beta-Ag2Se: calculated and measured properties

Debye temperature. Calculations give 170 K with PBEsol, 162.6 K with r2SCAN and 173.2 K with PET-OMAD-S (machine-learned potential). In the lab it is 141 K (298 K).

Density. Calculations give 8.31 g/cm³ with r2SCAN+rVV10, 7.939 g/cm³ with PBE, 8.11 g/cm³ with r2SCAN, 8.42 g/cm³ with HSEsol, 8.26 g/cm³ with r2SCAN+D4 and 8.56 g/cm³ with PBEsol. Experiment gives 8.25 g/cm³ (α, orthorhombic, pycnometric) and 8 g/cm³.

Cohesive energy. Calculations give 3.14 eV/atom with r2SCAN+rVV10, 2.89 eV/atom with r2SCAN and 2.63 eV/atom with PBE. Experiment gives 2.91 eV per atom (heats of formation).